Calculated properties

1. second intermediate in the aqueous cleavage of the Zr-N bond of Zr(OH)3-NHZr(OH)3 (a cluster model of the oxidised surface of a nitride of Zr) by H2O2 (keeping its O-O bond), 3 further explicit waters, etchant at 1 mol/L, a path on which the metal first binds the new group; at this point: with the bond whole and a new group other than water on the metal: B3LYP-D4/C-PCM Zr-N distance (bond to the leaving group) 2.344 Å
2. intermediate in the aqueous cleavage of the Zr-N bond of Zr(OH)3-NHZr(OH)3 (a cluster model of the oxidised surface of a nitride of Zr) by H3PO4, 3 further explicit waters, etchant at 1 mol/L, a path on which the metal first binds the new group; at this point: with the bond whole and a new group other than water on the metal: B3LYP-D4/C-PCM Zr-N distance (bond to the leaving group) 2.294 Å